{"formula": "amorphous InGaZnO4 of low density (5.53 g/cm³)", "case": "O atom (of a hydroxyl; neighbours Zn at 1.97 Å (which has 4 O), Ga at 2.21 Å (5 O), In at 2.25 Å (6 O); H at 0.968 Å; 0.97 Å from the defect) at interstitial H (charge +1; as a hydroxyl; nearest metals Zn at 2.5 Å, Ga at 2.7 Å, In at 2.8 Å, Zn at 2.9 Å and Zn at 3.0 Å), 1 eV broadening, energy scale calibrated to ZnO's measured peak", "xc": "LAK with a full core hole on r2SCAN geometries", "remark": "such values missed their lab check; a learned potential made the glass", "photon energy at which the O K-edge absorption cross section first reaches 0.25 Mb [eV]": 533.19, "E_centroid (O K-edge XAS, 528–548 eV) [eV]": 539.33, "O K-edge XANES peak energy (peak 1 of 3) [eV]": 535.8, "photon energy of O K-edge absorption peak 2 of 3 [eV]": 539.4, "hν at O K-edge XAS peak 3 of 3 [eV]": 541.8}
{"formula": "amorphous InZnO_x (In/Zn = 1/2)", "case": "O atom (neighbours Zn at 1.97 Å (which has 4 O), Zn at 2.00 Å (4 O), In at 2.12 Å (6 O), Zn at 2.19 Å (5 O)), quenched structure 3, no defects, broadening of 1 eV, energy axis shifted so the ZnO peak matches experiment", "xc": "LAK with a full core hole on r2SCAN geometries", "remark": "such values missed their lab check; a learned potential made the glass", "photon energy at which the O K-edge absorption cross section first reaches 0.25 Mb [eV]": 531.53, "E_centroid (O K-edge XAS, 528–548 eV) [eV]": 538.46, "O K-edge XANES peak energy (peak 1 of 4) [eV]": 533.2, "photon energy of O K-edge absorption peak 2 of 4 [eV]": 536.4, "hν at O K-edge XAS peak 3 of 4 [eV]": 538.8, "O K-edge NEXAFS peak position (4th of 4) [eV]": 546.0}
{"formula": "amorphous In-Ga-Zn oxide (In:Ga:Zn = 1:3:6)", "case": "O atom (neighbours Zn at 1.89 Å (which has 4 O), Zn at 1.89 Å (4 O), In at 2.02 Å (5 O)), defect-free, quenched sample 7, 1 eV broadening, energy scale calibrated to ZnO's measured peak", "xc": "r2SCAN with a full core hole", "remark": "such values missed their lab check; a learned potential made the glass", "photon energy at which the O K-edge absorption cross section first reaches 0.25 Mb [eV]": 531.66, "E_centroid (O K-edge XAS, 528–548 eV) [eV]": 538.51, "O K-edge XANES peak energy (peak 1 of 2) [eV]": 536.6, "photon energy of O K-edge absorption peak 2 of 2 [eV]": 540.1}
{"formula": "amorphous GaZnO_x (Ga/Zn = 2/1)", "case": "O atom (of a hydroxyl; neighbours Ga at 1.85 Å (which has 4 O), Ga at 2.09 Å (5 O); H at 0.987 Å; 0.99 Å from the defect) at interstitial H (charge +1; as a hydroxyl; nearest metals Ga at 2.3 Å, Ga at 2.4 Å, Ga at 2.6 Å, Zn at 2.6 Å and Zn at 3.0 Å), spectrum broadened by 1 eV, photon energies calibrated using the experimental ZnO peak", "xc": "r2SCAN with half a core hole", "remark": "such values missed their lab check; a learned potential made the glass", "photon energy at which the O K-edge absorption cross section first reaches 0.25 Mb [eV]": 533.55, "E_centroid (O K-edge XAS, 528–548 eV) [eV]": 540.52, "O K-edge XANES peak energy (peak 1 of 2) [eV]": 535.1, "photon energy of O K-edge absorption peak 2 of 2 [eV]": 541.5}
{"formula": "amorphous In-Ga-Zn oxide (In:Ga:Zn = 2:3:1)", "case": "O atom (neighbours Ga at 1.84 Å (which has 4 O), Ga at 2.05 Å (5 O), Zn at 2.14 Å (5 O), Zn at 2.34 Å (4 O)), defect-free, quenched sample 3, 1 eV broadening, energy scale calibrated to ZnO's measured peak", "xc": "r2SCAN with half a core hole", "remark": "such values missed their lab check; a learned potential made the glass", "photon energy at which the O K-edge absorption cross section first reaches 0.25 Mb [eV]": 532.23, "E_centroid (O K-edge XAS, 528–548 eV) [eV]": 538.66, "O K-edge XANES peak energy (peak 1 of 2) [eV]": 535.1, "photon energy of O K-edge absorption peak 2 of 2 [eV]": 541.2}
{"formula": "amorphous GaZnO_x (Ga/Zn = 1/2)", "case": "O atom (neighbours Ga at 1.83 Å (which has 5 O), Zn at 1.92 Å (4 O), Zn at 1.93 Å (3 O); 2.93 Å from the defect) at an O vacancy (charge 0; the missing O was bonded to 1 Ga and 3 Zn; nearest metals Zn at 1.4 Å, Zn at 1.8 Å, Zn at 1.8 Å, Ga at 3.2 Å and Zn at 3.2 Å), spectrum broadened by 1 eV, photon energies calibrated using the experimental ZnO peak", "xc": "r2SCAN with a full core hole", "remark": "such values missed their lab check; a learned potential made the glass; includes a lasting rearrangement of the glass", "photon energy at which the O K-edge absorption cross section first reaches 0.25 Mb [eV]": 532.51, "E_centroid (O K-edge XAS, 528–548 eV) [eV]": 538.42, "O K-edge XANES peak energy (peak 1 of 2) [eV]": 536.2, "photon energy of O K-edge absorption peak 2 of 2 [eV]": 544.6}
{"formula": "a-InGaZnO (In:Ga:Zn = 3:1:1)", "case": "O atom (neighbours Zn at 1.98 Å (which has 5 O), Zn at 2.08 Å (6 O), In at 2.14 Å (5 O), In at 2.18 Å (5 O)), quenched structure 8, no defects, broadening of 1 eV, energy axis shifted so the ZnO peak matches experiment", "xc": "r2SCAN with half a core hole", "remark": "such values missed their lab check; a learned potential made the glass", "photon energy at which the O K-edge absorption cross section first reaches 0.25 Mb [eV]": 531.23, "E_centroid (O K-edge XAS, 528–548 eV) [eV]": 538.65, "O K-edge XANES peak energy (peak 1 of 4) [eV]": 534.1, "photon energy of O K-edge absorption peak 2 of 4 [eV]": 536.7, "hν at O K-edge XAS peak 3 of 4 [eV]": 542.3, "O K-edge NEXAFS peak position (4th of 4) [eV]": 545.8}
{"formula": "a-InGaZnO (In:Ga:Zn = 2:1:3)", "case": "O atom (neighbours Ga at 1.91 Å (which has 5 O), Zn at 2.07 Å (4 O), Zn at 2.08 Å (5 O), In at 2.31 Å (6 O), In at 2.43 Å (6 O)), sample from quench run 6, no defects, structurally rearranged to lower energy, line broadening of 1 eV, absolute energy scale set by the measured peak of ZnO", "xc": "r2SCAN with a full core hole", "remark": "such values missed their lab check; a learned potential made the glass", "photon energy at which the O K-edge absorption cross section first reaches 0.25 Mb [eV]": 531.83, "E_centroid (O K-edge XAS, 528–548 eV) [eV]": 538.83, "O K-edge XANES peak energy (peak 1 of 4) [eV]": 533.2, "photon energy of O K-edge absorption peak 2 of 4 [eV]": 536.3, "hν at O K-edge XAS peak 3 of 4 [eV]": 538.2, "O K-edge NEXAFS peak position (4th of 4) [eV]": 541.1}
{"formula": "amorphous InGaO_x (In/Ga = 1/2)", "case": "O atom (neighbours Ga at 1.83 Å (which has 4 O), Ga at 1.93 Å (4 O), Ga at 1.94 Å (5 O)), quenched structure 6, no defects, broadening of 1 eV, energy axis shifted so the ZnO peak matches experiment", "xc": "r2SCAN with a full core hole", "remark": "such values missed their lab check; a learned potential made the glass", "photon energy at which the O K-edge absorption cross section first reaches 0.25 Mb [eV]": 532.99, "E_centroid (O K-edge XAS, 528–548 eV) [eV]": 538.56, "O K-edge XANES peak energy (peak 1 of 3) [eV]": 534.6, "photon energy of O K-edge absorption peak 2 of 3 [eV]": 538.1, "hν at O K-edge XAS peak 3 of 3 [eV]": 546.1}
{"formula": "amorphous InGaO_x (In/Ga = 1/5)", "case": "O atom (neighbours Ga at 1.83 Å (which has 4 O), Ga at 1.87 Å (4 O), Ga at 1.87 Å (4 O)), quenched structure 8, no defects, broadening of 1 eV, energy axis shifted so the ZnO peak matches experiment", "xc": "LAK with a full core hole on r2SCAN geometries", "remark": "such values missed their lab check; a learned potential made the glass", "photon energy at which the O K-edge absorption cross section first reaches 0.25 Mb [eV]": 532.90, "E_centroid (O K-edge XAS, 528–548 eV) [eV]": 538.94, "position of the only O K-edge absorption peak [eV]": 536.2}
{"formula": "a-InGaZnO (In:Ga:Zn = 1:1:2)", "case": "O atom (neighbours Ga at 1.86 Å (which has 4 O), Zn at 1.95 Å (4 O), Zn at 1.97 Å (4 O), Zn at 2.00 Å (4 O)), quenched structure 7, no defects, broadening of 1 eV, energy axis shifted so the ZnO peak matches experiment", "xc": "r2SCAN with a full core hole", "remark": "such values missed their lab check; a learned potential made the glass", "photon energy at which the O K-edge absorption cross section first reaches 0.25 Mb [eV]": 533.03, "E_centroid (O K-edge XAS, 528–548 eV) [eV]": 539.18, "O K-edge XANES peak energy (peak 1 of 3) [eV]": 535.7, "photon energy of O K-edge absorption peak 2 of 3 [eV]": 537.7, "hν at O K-edge XAS peak 3 of 3 [eV]": 544.3}
{"formula": "amorphous InGaO_x (In/Ga = 1/1)", "case": "O atom (neighbours Ga at 1.79 Å (which has 4 O), In at 2.11 Å (5 O), In at 2.12 Å (6 O)), quenched structure 5, no defects, broadening of 1 eV, energy axis shifted so the ZnO peak matches experiment", "xc": "r2SCAN with half a core hole", "remark": "such values missed their lab check; a learned potential made the glass", "photon energy at which the O K-edge absorption cross section first reaches 0.25 Mb [eV]": 531.90, "E_centroid (O K-edge XAS, 528–548 eV) [eV]": 538.75, "O K-edge XANES peak energy (peak 1 of 4) [eV]": 534.0, "photon energy of O K-edge absorption peak 2 of 4 [eV]": 536.6, "hν at O K-edge XAS peak 3 of 4 [eV]": 538.4, "O K-edge NEXAFS peak position (4th of 4) [eV]": 541.2}
{"formula": "a-InGaZnO (In:Ga:Zn = 10:1:1)", "case": "O atom (neighbours In at 2.14 Å (which has 5 O), In at 2.15 Å (5 O), In at 2.26 Å (6 O), In at 2.40 Å (5 O); 2.37 Å from the defect) at an O vacancy (charge +2; the missing O was bonded to 4 In; nearest metals In at 2.1 Å, In at 2.2 Å, In at 2.5 Å, In at 2.6 Å and Zn at 3.4 Å), spectrum broadened by 1 eV, photon energies calibrated using the experimental ZnO peak", "xc": "r2SCAN with a full core hole", "remark": "such values missed their lab check; a learned potential made the glass", "photon energy at which the O K-edge absorption cross section first reaches 0.25 Mb [eV]": 531.03, "E_centroid (O K-edge XAS, 528–548 eV) [eV]": 538.15, "O K-edge XANES peak energy (peak 1 of 3) [eV]": 533.0, "photon energy of O K-edge absorption peak 2 of 3 [eV]": 538.7, "hν at O K-edge XAS peak 3 of 3 [eV]": 543.8}
{"formula": "amorphous GaZnO_x (Ga/Zn = 5/1)", "case": "O atom (neighbours Ga at 1.81 Å (which has 4 O), Ga at 1.93 Å (5 O), Ga at 1.95 Å (5 O)), quenched structure 2, no defects, broadening of 1 eV, energy axis shifted so the ZnO peak matches experiment", "xc": "LAK with a full core hole on r2SCAN geometries", "remark": "such values missed their lab check; a learned potential made the glass", "photon energy at which the O K-edge absorption cross section first reaches 0.25 Mb [eV]": 532.77, "E_centroid (O K-edge XAS, 528–548 eV) [eV]": 538.98, "O K-edge XANES peak energy (peak 1 of 4) [eV]": 534.6, "photon energy of O K-edge absorption peak 2 of 4 [eV]": 537.9, "hν at O K-edge XAS peak 3 of 4 [eV]": 540.9, "O K-edge NEXAFS peak position (4th of 4) [eV]": 546.6}
{"formula": "amorphous InZnO_x (In/Zn = 2/1)", "case": "O atom (neighbours Zn at 1.98 Å (which has 5 O), In at 2.06 Å (5 O), In at 2.24 Å (6 O)), quenched structure 3, no defects, broadening of 1 eV, energy axis shifted so the ZnO peak matches experiment", "xc": "LAK with a full core hole on r2SCAN geometries", "remark": "such values missed their lab check; a learned potential made the glass", "photon energy at which the O K-edge absorption cross section first reaches 0.25 Mb [eV]": 530.97, "E_centroid (O K-edge XAS, 528–548 eV) [eV]": 538.06, "O K-edge XANES peak energy (peak 1 of 2) [eV]": 534.3, "photon energy of O K-edge absorption peak 2 of 2 [eV]": 538.6}
{"formula": "amorphous InZnO_x (In/Zn = 1/5)", "case": "O atom (neighbours Zn at 1.92 Å (which has 4 O), Zn at 1.99 Å (5 O), Zn at 2.09 Å (5 O), Zn at 2.12 Å (5 O)), quenched structure 1, no defects, broadening of 1 eV, energy axis shifted so the ZnO peak matches experiment", "xc": "LAK with a full core hole on r2SCAN geometries", "remark": "such values missed their lab check; a learned potential made the glass", "photon energy at which the O K-edge absorption cross section first reaches 0.25 Mb [eV]": 532.14, "E_centroid (O K-edge XAS, 528–548 eV) [eV]": 538.33, "O K-edge XANES peak energy (peak 1 of 3) [eV]": 534.2, "photon energy of O K-edge absorption peak 2 of 3 [eV]": 536.3, "hν at O K-edge XAS peak 3 of 3 [eV]": 543.4}
{"formula": "amorphous InGaO_x (In/Ga = 3/1)", "case": "random O atom, defectless", "xc": "r2SCAN with a full core hole", "remark": "such values missed their lab check; a learned potential made the glass", "mean O K-edge absorption onset over the 11 sites bonded to 3 In (cross-section threshold 0.25 Mb, 1 eV broadening, calibrated to the measured ZnO peak) [eV]": 531.39, "mean O K-edge leading-edge position at 0.25 Mb for the 16 sites with 3 In and 1 Ga in the first coordination shell (1 eV broadening, calibrated to the experimental ZnO peak position) [eV]": 532.11, "mean O K-edge absorption onset over the 11 sites bonded to 4 In (cross-section threshold 0.25 Mb, 1 eV broadening, calibrated to the measured ZnO peak) [eV]": 531.63, "mean O K-edge leading-edge position at 0.25 Mb for the 8 sites with 1 In and 2 Ga in the first coordination shell (1 eV broadening, calibrated to the experimental ZnO peak position) [eV]": 532.29, "center of gravity of the O K-edge absorption from 528 to 548 eV (mean of 64 sites, 1 eV broadening, energy scale calibrated to the measured ZnO peak) [eV]": 538.38, "center of gravity of the O K-edge absorption spectrum between 528 and 548 eV (broadened by 1 eV, calibrated against the measured peak of ZnO, lowest of 64 sites) [eV]": 537.93}
{"formula": "amorphous In-Ga oxide (In:Ga = 2:1)", "case": "O atom (neighbours Ga at 1.92 Å (which has 3 O), In at 2.19 Å (6 O), In at 2.21 Å (5 O), In at 2.42 Å (6 O); 2.7 Å from the defect) at an O vacancy (charge 0; the missing O was bonded to 2 In and 2 Ga; nearest metals Ga at 1.6 Å, Ga at 1.7 Å, In at 2.6 Å, In at 2.8 Å and Ga at 3.4 Å), 1 eV broadening, energy scale calibrated to ZnO's measured peak", "xc": "LAK with a full core hole on r2SCAN geometries", "remark": "such values missed their lab check; a learned potential made the glass; includes a lasting rearrangement of the glass", "photon energy at which the O K-edge absorption cross section first reaches 0.25 Mb [eV]": 531.53, "E_centroid (O K-edge XAS, 528–548 eV) [eV]": 538.41, "O K-edge XANES peak energy (peak 1 of 4) [eV]": 533.9, "photon energy of O K-edge absorption peak 2 of 4 [eV]": 539.2, "hν at O K-edge XAS peak 3 of 4 [eV]": 542.3, "O K-edge NEXAFS peak position (4th of 4) [eV]": 546.9}
{"formula": "a-InGaZnO (In:Ga:Zn = 2:1:1)", "case": "O atom (neighbours In at 2.08 Å (which has 6 O), In at 2.09 Å (6 O), In at 2.16 Å (6 O)), quenched structure 8, no defects, broadening of 1 eV, energy axis shifted so the ZnO peak matches experiment", "xc": "r2SCAN with half a core hole", "remark": "such values missed their lab check; a learned potential made the glass", "photon energy at which the O K-edge absorption cross section first reaches 0.25 Mb [eV]": 531.27, "E_centroid (O K-edge XAS, 528–548 eV) [eV]": 538.19, "O K-edge XANES peak energy (peak 1 of 2) [eV]": 533.2, "photon energy of O K-edge absorption peak 2 of 2 [eV]": 540.2}
{"formula": "amorphous GaZnO_x (Ga/Zn = 1/1)", "case": "O atom (neighbours Ga at 1.81 Å (which has 4 O), Ga at 1.84 Å (4 O), Zn at 2.11 Å (4 O); 3.52 Å from the defect) at an O vacancy (charge +2; the missing O was bonded to 2 Ga and 1 Zn; nearest metals Zn at 2.5 Å, Ga at 2.9 Å, Ga at 2.9 Å, Zn at 2.9 Å and Ga at 3.1 Å), spectrum broadened by 1 eV, photon energies calibrated using the experimental ZnO peak", "xc": "r2SCAN with half a core hole", "remark": "such values missed their lab check; a learned potential made the glass; includes a lasting rearrangement of the glass", "photon energy at which the O K-edge absorption cross section first reaches 0.25 Mb [eV]": 532.41, "E_centroid (O K-edge XAS, 528–548 eV) [eV]": 538.97, "O K-edge XANES peak energy (peak 1 of 2) [eV]": 536.3, "photon energy of O K-edge absorption peak 2 of 2 [eV]": 537.8}
{"formula": "amorphous GaZnO_x (Ga/Zn = 1/5)", "case": "O atom (of a hydroxyl; neighbours Zn at 1.94 Å (which has 4 O), Zn at 2.01 Å (4 O), Zn at 2.10 Å (4 O); H at 0.994 Å; 0.99 Å from the defect) at interstitial H (charge +1; as a hydroxyl; nearest metals Zn at 2.5 Å, Ga at 2.5 Å, Zn at 2.5 Å, Zn at 2.6 Å and Zn at 2.7 Å), spectrum broadened by 1 eV, photon energies calibrated using the experimental ZnO peak", "xc": "r2SCAN with a full core hole", "remark": "such values missed their lab check; a learned potential made the glass", "photon energy at which the O K-edge absorption cross section first reaches 0.25 Mb [eV]": 533.68, "E_centroid (O K-edge XAS, 528–548 eV) [eV]": 539.86, "O K-edge XANES peak energy (peak 1 of 3) [eV]": 535.6, "photon energy of O K-edge absorption peak 2 of 3 [eV]": 540.0, "hν at O K-edge XAS peak 3 of 3 [eV]": 546.3}
{"formula": "amorphous In-Ga-Zn oxide (In:Ga:Zn = 1:4:1)", "case": "O atom (of a hydroxyl; neighbours Zn at 2.01 Å (which has 4 O), In at 2.27 Å (5 O), In at 2.62 Å (7 O); H at 0.970 Å; 0.97 Å from the defect) at interstitial H (charge +1; as a hydroxyl; nearest metals Zn at 2.4 Å, In at 2.7 Å, In at 2.8 Å, Zn at 2.9 Å and Ga at 3.2 Å), 1 eV broadening, energy scale calibrated to ZnO's measured peak", "xc": "LAK with a full core hole on r2SCAN geometries", "remark": "such values missed their lab check; a learned potential made the glass", "photon energy at which the O K-edge absorption cross section first reaches 0.25 Mb [eV]": 533.05, "E_centroid (O K-edge XAS, 528–548 eV) [eV]": 538.81, "O K-edge XANES peak energy (peak 1 of 2) [eV]": 535.3, "photon energy of O K-edge absorption peak 2 of 2 [eV]": 538.9}
{"formula": "a-InGaZnO (In:Ga:Zn = 5:1:6)", "case": "O atom (neighbours Ga at 1.85 Å (which has 4 O), Zn at 2.10 Å (4 O), Zn at 2.11 Å (4 O), In at 2.48 Å (6 O); 1.64 Å from the defect) at an O vacancy (charge +2; the missing O was bonded to 1 In, 1 Ga and 2 Zn; nearest metals Zn at 1.9 Å, Zn at 2.2 Å, Ga at 2.4 Å, In at 2.6 Å and Zn at 3.1 Å), spectrum broadened by 1 eV, photon energies calibrated using the experimental ZnO peak", "xc": "r2SCAN with half a core hole", "remark": "such values missed their lab check; a learned potential made the glass", "photon energy at which the O K-edge absorption cross section first reaches 0.25 Mb [eV]": 531.73, "E_centroid (O K-edge XAS, 528–548 eV) [eV]": 538.37, "O K-edge XANES peak energy (peak 1 of 3) [eV]": 534.3, "photon energy of O K-edge absorption peak 2 of 3 [eV]": 536.4, "hν at O K-edge XAS peak 3 of 3 [eV]": 538.6}
{"formula": "a-Ga2O3", "case": "O atom (neighbours Ga at 1.85 Å (which has 4 O), Ga at 1.89 Å (5 O), Ga at 1.92 Å (5 O)), quenched structure 6, no defects, broadening of 1 eV, energy axis shifted so the ZnO peak matches experiment", "xc": "r2SCAN with half a core hole", "remark": "such values missed their lab check; a learned potential made the glass", "photon energy at which the O K-edge absorption cross section first reaches 0.25 Mb [eV]": 532.75, "E_centroid (O K-edge XAS, 528–548 eV) [eV]": 539.70, "O K-edge XANES peak energy (peak 1 of 4) [eV]": 534.7, "photon energy of O K-edge absorption peak 2 of 4 [eV]": 537.0, "hν at O K-edge XAS peak 3 of 4 [eV]": 540.7, "O K-edge NEXAFS peak position (4th of 4) [eV]": 545.7}
{"formula": "amorphous InZnO_x (In/Zn = 1/3)", "case": "O atom (neighbours Zn at 1.91 Å (which has 3 O), Zn at 1.98 Å (4 O), Zn at 2.10 Å (4 O), In at 2.36 Å (5 O); 2.61 Å from the defect) at an O vacancy (charge 0; the missing O was bonded to 2 In and 2 Zn; nearest metals Zn at 1.8 Å, In at 2.2 Å, In at 2.2 Å, Zn at 2.4 Å and Zn at 3.1 Å), spectrum broadened by 1 eV, photon energies calibrated using the experimental ZnO peak", "xc": "r2SCAN with half a core hole", "remark": "such values missed their lab check; a learned potential made the glass; it may ionize in a larger cell", "photon energy at which the O K-edge absorption cross section first reaches 0.25 Mb [eV]": 531.03, "E_centroid (O K-edge XAS, 528–548 eV) [eV]": 538.48, "O K-edge XANES peak energy (peak 1 of 2) [eV]": 534.7, "photon energy of O K-edge absorption peak 2 of 2 [eV]": 545.8}
{"formula": "amorphous In-Ga-Zn oxide (In:Ga:Zn = 5:1:3)", "case": "O atom (neighbours Zn at 1.90 Å (which has 4 O), Zn at 1.94 Å (4 O), Zn at 1.95 Å (4 O), In at 2.64 Å (6 O)), defect-free, quenched sample 6, 1 eV broadening, energy scale calibrated to ZnO's measured peak", "xc": "r2SCAN with half a core hole", "remark": "such values missed their lab check; a learned potential made the glass", "photon energy at which the O K-edge absorption cross section first reaches 0.25 Mb [eV]": 531.80, "E_centroid (O K-edge XAS, 528–548 eV) [eV]": 538.67, "O K-edge XANES peak energy (peak 1 of 3) [eV]": 533.6, "photon energy of O K-edge absorption peak 2 of 3 [eV]": 536.4, "hν at O K-edge XAS peak 3 of 3 [eV]": 545.3}
{"formula": "a-InGaZnO (In:Ga:Zn = 1:2:1)", "case": "O atom (neighbours Ga at 1.84 Å (which has 4 O), Ga at 1.88 Å (5 O), In at 2.18 Å (5 O)), quenched structure 5, no defects, broadening of 1 eV, energy axis shifted so the ZnO peak matches experiment", "xc": "LAK with a full core hole on r2SCAN geometries", "remark": "such values missed their lab check; a learned potential made the glass", "photon energy at which the O K-edge absorption cross section first reaches 0.25 Mb [eV]": 531.92, "E_centroid (O K-edge XAS, 528–548 eV) [eV]": 538.61, "O K-edge XANES peak energy (peak 1 of 4) [eV]": 532.9, "photon energy of O K-edge absorption peak 2 of 4 [eV]": 535.8, "hν at O K-edge XAS peak 3 of 4 [eV]": 538.0, "O K-edge NEXAFS peak position (4th of 4) [eV]": 545.5}